Formula; Space group; Case; Theory; E(ε) − E(0) [meV atom⁻¹]; Uniaxial tensile stress (negative in compression) [GPa]
WO3; Pm-3m; -0.8% uniaxial strain along [001]; PBEsol; 1.978; -5.388